First-principles data

## MnRu5Al4 (P4/mmm)
MACE-MPA-0 (machine-learned potential) results
elastic stiffness constant C$_{44}$: 127.5 GPa
Poisson's ratio from the Hill-averaged bulk and shear moduli: 0.247
longitudinal acoustic velocity (polycrystalline average): 6.827 km/s
polycrystalline transverse sound velocity: 3.957 km/s
θ$_{D}$ from elastic constants: 548.7 K

## Hg$_{2}$Cd$_{3}$Se$_{5}$ (R3m, #160), in the Hg$_{2}$Zn$_{3}$Se$_{5}$ lattice
HSE06 hybrid DFT results
computed E$_{g}$^dir: 0.831 eV

## TiSSe (Pc, #7)
PET-OMAD-S (machine-learned potential) results
enthalpy of formation: -0.92 eV/atom

## CaMg$_{6}$Pr (P$\bar{6}$m2, #187)
DFT (PBEsol) results
enthalpy of formation: -0.01 eV/atom